Calculated properties

We ran LDA on r2SCAN+rVV10 geometries on a ferroelectric Pca2_1 Hf0.5Zr0.5O2(001) film sandwiched between Mo(110) electrodes under short-circuit conditions (8 cation planes thick, ordered alloy, bcc Mo strained to fit the film, abrupt single-domain model, polarization counted from cubic fluorite, with 1/2 O added and 1/2 H added for each outermost cation at its top interface, polarized away from the top interface) (remark: not checked against measurements; includes any change in the interface's reconstruction) and found that its energy change from the stoichiometric interface (relative to O2 and H2 at 0 K, uncorrected) is -5.01 eV per OH added.